r²SCAN-D4//ωB97X-D3(BJ) predicts that the product complex (PC) of Si(OCH3)3(CH2CH2CH3)(g) + Si(O)(OSiH3)3(g) → Si(OCH3)3(CHCH2CH3)(g) + Si(OH)(OSiH3)3(g) (doublet; second reactant: a molecular model of a non-bridging oxygen, which is an Si-O radical; surface modeled: silica) (remark: not checked against measurements) has a ΔH(298 K) relative to separated reactants of -155.3 kJ/mol.

DFT (LDA) gives an anatase TiO2 supercell of 8 formula units with 2 Ti replaced by Ba and 2 O vacancies (minimum-energy configuration among those examined, no residual stress, sp. gr. P-1, anatase parent-cell axes (a ≤ b), monodomain at constant strain and 0 K) (remark: the same calculation in r2SCAN+rVV10 missed its lab check; the anatase cell is probably only metastable) a dielectric constant along a between fields of ±1 MV/cm of 17.2, a field-induced polarization along a at 1 MV/cm of 1.43 μC cm⁻² and an energy-storage density W at E = 1 MV/cm (E ∥ a) of 0.72 J/cm³.